First-principles data

triclinic AgCo(SO₄)₂ (P-1) by r2SCAN+U → effective mass of holes at 13° to the a-axis 3.7 m_0, hole effective mass mh* at 22° to the [110] axis 10 m_0, hole effective mass at 16° from the normal to the ab plane 27 m_0
monoclinic C₅H₅CdCl₃N₄ (P2₁/c) by r2SCAN+rVV10 → hole effective mass along the c axis 3.5 m_0, mh* (∥ b) 7.3 m_0
Bi2O3 (Pm) by r²SCAN → hole effective mass at 3° from the c axis 1.7 m_0, mh* (∥ b) 2.1 m_0, hole mass 3° off the bc-plane normal 2.9 m_0
K2Zn3S4 (Ibam) by r²SCAN → a-axis hole mass mh,a 1.4 m_0, mh* (∥ b) 1.7 m_0, hole effective mass along the c axis 3.2 m_0
orthorhombic Ba₄PdTaO₈ (Cmmm) by r²SCAN → hole effective mass along the c axis 0.62 m_0, a-axis hole mass mh,a 0.64 m_0
tetragonal MgIrTaO₆ (P4₂nm) by r²SCAN → hole effective mass mh* in the (001) plane 4.7 m_0, hole effective mass along the c axis 18 m_0
tetragonal ordered Ba₀.₅Ca₀.₅S (P4/nmm) by r2SCAN+rVV10 → hole effective mass mh* in the (001) plane 0.77 m_0, hole effective mass along the c axis 3.0 m_0
tetragonal LiTlMnBr₄ (I-4) by r2SCAN+U+rVV10 → hole effective mass mh* in the (001) plane 1.8 m_0, hole effective mass along the c axis 1.8 m_0
Tl2BeGeTe4 (I-42m) by r2SCAN+rVV10 → hole effective mass mh* in the (001) plane 0.38 m_0, hole effective mass along the c axis 3.8 m_0
monoclinic Ca₂GaIrO₆ (C2/m) by r²SCAN → hole mass 17° off the bc-plane normal 2.5 m_0, hole effective mass at 17° from the c axis 4.1 m_0, mh* (∥ b) 5.9 m_0
orthorhombic InCl₂F (Immm) by r2SCAN+rVV10 → hole effective mass along the c axis 1.8 m_0, a-axis hole mass mh,a 5.6 m_0, mh* (∥ b) 6.9 m_0
trigonal RbNaPdF₆ (P312) by r²SCAN → hole effective mass mh* in the (001) plane 18 m_0, hole effective mass along the c axis 31 m_0
triclinic Sr₂B₅O₉(OH)·H₂O (P1) by r²SCAN → hole effective mass mh* at 10° to the [011] axis 6.8 m_0, effective mass of holes at 24° to the b-axis 11 m_0, hole mass 9° off the bc-plane normal 34 m_0
monoclinic C₁₃H₁₀O₄S₂ (P2₁/m) by r2SCAN+rVV10 → hole effective mass along the c axis 0.81 m_0, mh* (∥ b) 2.0 m_0, a-axis hole mass mh,a 47 m_0
rhombohedral K₅CuP₂ (R-3m) by r2SCAN+rVV10 → hole effective mass mh* in the (001) plane 3.5 m_0, hole effective mass along the c axis 4.5 m_0
triclinic TlTcHBr₆ (P1) by r2SCAN+rVV10 → hole effective mass at 19° from the normal to the ac plane 3.1 m_0, hole effective mass at 15° from the c axis 8.1 m_0, effective mass of holes at 15° to the a-axis 18 m_0
monoclinic CsAgScCl₅ (C2/c) by r2SCAN+rVV10 → hole mass 12° off the bc-plane normal 1.6 m_0, mh* (∥ b) 2.6 m_0, hole effective mass at 12° from the c axis 4.3 m_0
K3InBr4 (I4/mmm) by r2SCAN+rVV10 → hole effective mass mh* in the (001) plane 0.29 m_0, hole effective mass along the c axis 36 m_0
trigonal Sm₂O₂(CN₂) (P-3m1) by r²SCAN → hole effective mass mh* in the (001) plane 3.2 m_0, hole effective mass along the c axis 2.7 m_0
triclinic Cu₂Mn₃V(PO₄)₆ (P1) by r2SCAN+U → effective mass of holes at 3° to the b-axis 30 m_0
monoclinic NaMn₅Br₁₂ (C2/m) by r2SCAN+U+rVV10 → effective hole mass mh parallel to [101] 16 m_0, mh* (∥ b) 36 m_0, hole mass 24° off the bc-plane normal 40 m_0
triclinic Ba(OH)Cl·4H₂O (P-1) by r2SCAN+rVV10 → effective mass of holes at 15° to the a-axis 5.1 m_0, hole effective mass mh* at 12° to the [1−1−1] axis 16 m_0, hole effective mass mh* at 7° to the [01−1] axis 24 m_0
Rb2CaSnO4 (I-4) by r²SCAN → hole effective mass mh* in the (001) plane 4.9 m_0, hole effective mass along the c axis 16 m_0
rhombohedral CsRbAl₂F₈ (R-3) by r²SCAN → hole effective mass mh* in the (001) plane 19 m_0, hole effective mass along the c axis 7.7 m_0
C32H36Br2N4 (P-1) by r2SCAN+rVV10 → hole effective mass mh* at 16° to the [1−10] axis 2.7 m_0, hole effective mass mh* at 21° to the [110] axis 3.1 m_0
langasite-type La₃Zn₃Ge₂SbO₁₄ by r²SCAN → hole effective mass mh* in the (001) plane 8.8 m_0, hole effective mass along the c axis 3.4 m_0
rhombohedral MgScAlO₄ (R3m) by r²SCAN → hole effective mass mh* in the (001) plane 3.1 m_0, hole effective mass along the c axis 2.2 m_0
Ti9O17 (P-1) by r2SCAN+U → hole mass 15° off the bc-plane normal 23 m_0
orthorhombic Ca₃MgO₄ (Pmmm) by r²SCAN → hole effective mass along the c axis 1.3 m_0, a-axis hole mass mh,a 1.3 m_0, mh* (∥ b) 2.2 m_0
monoclinic RbYCuCl₅ (C2/c) by r2SCAN+rVV10 → mh* (∥ b) 6.6 m_0, effective mass of holes at 8° to the a-axis 10 m_0, hole effective mass at 8° from the normal to the ab plane 25 m_0
Na2In2ZrS6 (C2/m) by r²SCAN → mh* (∥ b) 0.63 m_0, hole mass 14° off the bc-plane normal 2.3 m_0, hole effective mass at 14° from the c axis 5.0 m_0
orthorhombic CaFe₂O₄ (Pmmn) by r2SCAN+U → a-axis hole mass mh,a 0.71 m_0, hole effective mass along the c axis 6.0 m_0